First-principles data

BaYLiTe3 [P21/m] was studied in DFT-PBEsol, where its formation enthalpy equals -1.46 eV/atom.

La2TbAg [I4/mmm] was studied in DFT-r2SCAN, where its formation enthalpy equals -0.10 eV/atom.

Within DFT-HSE06, TaNbNiAl5 [Pmm2] is found to have a formation enthalpy of -0.36 eV/atom.

Mg2TiO4 [I4/mmm] was studied in DFT-HSE06, where its formation enthalpy equals -2.65 eV/atom. In the lab, Mg2TiO4 (Fd-3m) shows a formation enthalpy of -3.2056 eV/atom (298 K).

Ga4PAs3 [Amm2] was studied in rSCAN, where its formation enthalpy equals -0.47 eV/atom.

Nb3CrAl2C2 [P3m1] was studied in PET-OMat-S (machine-learned potential), where its formation enthalpy equals -0.41 eV/atom.

Ti4Nb4W4CoCu3 [P-43m] was studied in DFT-HSE06, where its formation enthalpy equals 0.06 eV/atom.

Within DFT-PBEsol, LaAuPb [P63mc] is found to have a formation enthalpy of -0.73 eV/atom.

LuNbS4 [C2/c] was studied in r²SCAN-L (remark: doubtful: it includes the strain energy of another functional's geometry), where its formation enthalpy equals -1.46 eV/atom.

BaPt2Ge [P63/mmc] was studied in SevenNet-l3i5 (machine-learned potential), where its formation enthalpy equals -0.75 eV/atom.

Within DFT-HSE06, VMo3B4 [P-1] (remark: doubtful: it includes the strain energy of another functional's geometry) is found to have a formation enthalpy of -0.63 eV/atom.

Within PET-OMat-S (machine-learned potential), AlAg3 [Pm-3m] is found to have a formation enthalpy of -0.06 eV/atom.

Within AM05, TiPtNiGa [F-43m] is found to have a formation enthalpy of -0.68 eV/atom.

FeCo2Pb [Fm-3m] was studied in SevenNet-0 (machine-learned potential), where its formation enthalpy equals 0.32 eV/atom.

KSbSeTe [R3m] was studied in MS2 (remark: doubtful: it includes the strain energy of another functional's geometry), where its formation enthalpy equals -0.61 eV/atom.

Y3LuC3 [Cc] was studied in DFT-r2SCAN, where its formation enthalpy equals -0.48 eV/atom.

Within DFT-r2SCAN, MgGeAs2 [I-42d] is found to have a formation enthalpy of -0.37 eV/atom.

Pd6AuCu2Sn3 [Pmmm] was studied in DFT-HSE06, where its formation enthalpy equals -0.51 eV/atom.

Within r²SCAN-L, V2N [P42/mnm] is found to have a formation enthalpy of -0.96 eV/atom. When V2N (P-31m) is measured, the formation enthalpy is -264.5 kJ/mol, or -0.9138 eV/atom (298 K).

Hg4Se3S [Cm] was studied in PET-MAD-S 1.6+D3(BJ) (machine-learned potential), where its formation enthalpy equals -0.25 eV/atom.

Y2BiTe [Imma] was studied in TM (remark: doubtful: it includes the strain energy of another functional's geometry), where its formation enthalpy equals -1.20 eV/atom.

Sr3RuO6 [R-3] was studied in MS-PBEl (remark: doubtful: it includes the strain energy of another functional's geometry), where its formation enthalpy equals -2.05 eV/atom.

Within optPBE-vdW, Co2Pt2Cu3 [C2/m] (remark: doubtful: it includes the strain energy of another functional's geometry) is found to have a formation enthalpy of 0.02 eV/atom.

Within N12, V3Si2C2N3 [R3m] (remark: doubtful: it includes the strain energy of another functional's geometry) is found to have a formation enthalpy of -0.45 eV/atom.

Within rev-vdW-DF2, In2Ga2Se3Te3 [P2/m] is found to have a formation enthalpy of -0.29 eV/atom.

Within DFT-PBEsol, SnHg2Zn3Se6 [C2] is found to have a formation enthalpy of -0.32 eV/atom.

Cs2MoF5 [P4/mmm] was studied in DFT (LDA) (remark: doubtful: it includes the strain energy of another functional's geometry), where its formation enthalpy equals -2.92 eV/atom.

TiIn2AlO6 [R3] was studied in DFT-r2SCAN, where its formation enthalpy equals -2.48 eV/atom.

AgCuCdSiS4 [I-4] was studied in DFT-PBEsol, where its formation enthalpy equals -0.51 eV/atom.

Within DFT (LDA), Cr2HfZr2S8 [C2/m] (remark: doubtful: it includes the strain energy of another functional's geometry) is found to have a formation enthalpy of -1.31 eV/atom.

Within optB86b-vdW, AsSb2Te4 [R-3m] (remark: doubtful: it includes the strain energy of another functional's geometry) is found to have a formation enthalpy of -0.03 eV/atom.

Within vdW-DF3-opt2, Pd2AuCuSn4 [P312] (remark: doubtful: it includes the strain energy of another functional's geometry) is found to have a formation enthalpy of -0.30 eV/atom.